First-principles data

According to r2SCAN meta-GGA, YTa2O6 (Pmn21) has a spectral width of the transparent region above the lowest plasmon frequency of 3.02 eV, a width of the hyperbolic energy window of 0.00 eV, a CIELAB chroma of 18, a CIELAB L* of 27, an a* value of 13 and a b* of -12.

At the r2SCAN meta-GGA level, K1 Nb2 O6 Sr1 (P4/mmm, No. 123) shows a spectral width of the transparent region above the lowest plasmon frequency of 2.39 eV, a width of the hyperbolic energy window of 0.00 eV, a CIELAB chroma of 24, a CIELAB L* of 19, an a* value of 0.00 and a b* of -24.

According to r²SCAN+rVV10, N2 Po1 Zr2 (P6₃/mmc, No. 194) has a spectral width of the transparent region above the lowest plasmon frequency of 0.06 eV, a width of the hyperbolic energy window of 0.61 eV, a CIELAB chroma of 3, a CIELAB L* of 63, an a* value of -2 and a b* of -2.

According to r²SCAN+rVV10, Ba2NbO4 (I4/mmm) has a spectral width of the transparent region above the lowest plasmon frequency of 2.42 eV, a width of the hyperbolic energy window of 0.42 eV, a CIELAB chroma of 13, a CIELAB L* of 30, an a* value of 0.00 and a b* of -13.

At the r²SCAN+rVV10 level, Br4 H2 Lu3 (P-3m1, No. 164) shows a spectral width of the transparent region above the lowest plasmon frequency of 0.00 eV, a width of the hyperbolic energy window of 0.54 eV, a CIELAB chroma of 8, a CIELAB L* of 50, an a* value of -1 and a b* of -8.

At the r²SCAN+rVV10 level, Br2 Sb1 (I4/mcm, No. 140) shows a spectral width of the transparent region above the lowest plasmon frequency of 0.00 eV, a width of the hyperbolic energy window of 1.83 eV, a CIELAB chroma of 9, a CIELAB L* of 69, an a* value of 8 and a b* of 5.

According to r2SCAN meta-GGA, Na2 Se8 Zr5 (C2/m, No. 12) has a spectral width of the transparent region above the lowest plasmon frequency of 0.00 eV, a width of the hyperbolic energy window of 0.00 eV, a CIELAB chroma of 12, a CIELAB L* of 48, an a* value of 2 and a b* of -12.

At the r2SCAN meta-GGA level, Ba2PbBiO6 (Fm-3m) shows a spectral width of the transparent region above the lowest plasmon frequency of 0.76 eV, a width of the hyperbolic energy window of 0.00 eV, a CIELAB chroma of 21, a CIELAB L* of 29, an a* value of -11 and a b* of -17.

At the r2SCAN meta-GGA level, C1 Hf4 N3 (Pm-3m, No. 221) shows a spectral width of the transparent region above the lowest plasmon frequency of 0.00 eV, a width of the hyperbolic energy window of 0.00 eV, a CIELAB chroma of 35, a CIELAB L* of 92, an a* value of -10 and a b* of 33.

At the r²SCAN+rVV10 level, K1 P2 Pt2 Sr1 (P-3m1, No. 164) shows a spectral width of the transparent region above the lowest plasmon frequency of 0.00 eV, a width of the hyperbolic energy window of 1.06 eV, a CIELAB chroma of 12, a CIELAB L* of 83, an a* value of -6 and a b* of 10.

According to r²SCAN+rVV10, NaAc2Cu3O6 (C2/m) has a spectral width of the transparent region above the lowest plasmon frequency of 0.35 eV, a width of the hyperbolic energy window of 1.46 eV, a CIELAB chroma of 18, a CIELAB L* of 39, an a* value of 10 and a b* of -14.

According to r2SCAN meta-GGA, Ag2 Cl4 Cs5 (P4/mmm, No. 123) has a spectral width of the transparent region above the lowest plasmon frequency of 4.67 eV, a width of the hyperbolic energy window of 0.99 eV, a CIELAB chroma of 23, a CIELAB L* of 36, an a* value of 19 and a b* of 13.

At the r²SCAN+rVV10 level, B1 Cd3 H4 K2 (P3, No. 143) shows a spectral width of the transparent region above the lowest plasmon frequency of 0.00 eV, a width of the hyperbolic energy window of 0.95 eV, a CIELAB chroma of 6, a CIELAB L* of 78, an a* value of -4 and a b* of -5.

According to r2SCAN meta-GGA, Br2 F2 Mo1 (Cmmm, No. 65) has a spectral width of the transparent region above the lowest plasmon frequency of 1.49 eV, a width of the hyperbolic energy window of 0.60 eV, a CIELAB chroma of 8, a CIELAB L* of 46, an a* value of -1 and a b* of -8.

According to r2SCAN meta-GGA, Au2 In2 Li3 Mg1 (P-4m2, No. 115) has a spectral width of the transparent region above the lowest plasmon frequency of 0.00 eV, a width of the hyperbolic energy window of 0.00 eV, a CIELAB chroma of 48, a CIELAB L* of 85, an a* value of 10 and a b* of 47.

According to r²SCAN+rVV10, Ba1 Pt1 Sb1 (P6₃/mmc, No. 194) has a spectral width of the transparent region above the lowest plasmon frequency of 0.00 eV, a width of the hyperbolic energy window of 0.45 eV, a CIELAB chroma of 11, a CIELAB L* of 74, an a* value of -1 and a b* of 11.